formula; symmetry; system; method; remark; result; experimental value
barium calcium tantalum oxide (Ba2CaTaO6); C2/m, No. 12; -; GGA-PBEsol; -; calculated electronic band gap 0.00 eV; -
europium silver silicide (EuAg2Si2); I4/mmm, No. 139; -; r²SCAN; without LO-TO splitting; highest optical phonon frequency at Γ 439 cm⁻¹; -
sodium copper gallium oxide (NaCuGa2O4); P-6m2, No. 187; -; WC; -; mean atomic volume 11.8 A^3/atom; -
MoPt4; I4/m; +1% biaxial strain in the (001) plane, other dimensions held; MEAM (force field); without LO-TO splitting; highest optical phonon frequency at Γ 171 cm⁻¹; -
Ca4BiSeSI; I-4m2, No. 119; -; r²SCAN+D4; doubtful; hole conductivity effective mass (directional harmonic mean) 0.454 m_e; -
Zn4SSe3; P3m1; -; DD-RSH-CAM; -; calculated electronic band gap 3.05 eV; -
BaAu2AgZn2; P-3m1; -; GGA-PBEsol; -; compression modulus 70 GPa; -
9R perovskite barium metasilicate; -; [1-100] axis strained uniaxially by -1.5%; GGA-PBEsol; -; "ΔE vs. the undeformed cell 1.986 meV/atom; σ (uniaxial, tension positive) -3.669 GPa"; -
GeTe; Cmcm; -; GGA-PBEsol; -; "theoretical density 6.431 g/cm3; mean nearest-neighbour (NN) spacing 2.842 Å; a 5.901 Å; lattice parameter b 5.931 Å; c 5.908 Å; mean bond length between the Ge site and its 4 nearest neighbours 2.927 Å"; GeTe (rhombohedral, low-temperature, R3m): density = 6.29 g/cm³ (x-ray density)
calcium gold silver germanide (CaAuAgGe2); I-4m2, No. 119; -; r²SCAN+rVV10; -; mean density of states in a window of roughly ±0.2 eV centred on E_F 0.272 states/eV per atom; -
silver gold sulfide (AgAuS); P21/m, No. 11; +2% equibiaxial strain in (100), other strain components zero; SevenNet-l3i5+D3(BJ) (machine-learned potential); without LO-TO splitting; highest optical phonon frequency at Γ 318 cm⁻¹; -
VTiSiC3; P3m1, No. 156; at a pressure of 3 GPa; r²SCAN+D3(BJ)-ATM; -; mean atomic volume 11.3 A^3/atom; -
SnGe6Si; P3m1, No. 156; -; GFN1-xTB (tight binding); -; mean atomic volume 25.0 A^3/atom; -
Ag2Ga2SeSTe2; C2, No. 5; -; SevenNet-l3i5 (machine-learned potential); -; mean atomic volume 27.7 A^3/atom; -
NbSSe; P3m1, No. 156; -; LDA; -; mean density of states in a window of roughly ±0.4 eV centred on E_F 0.732 states/eV per atom; -
MgCdZn2Te2Se2; C2, No. 5; -; r²SCAN; -; formation energy -0.81 eV atom⁻¹; -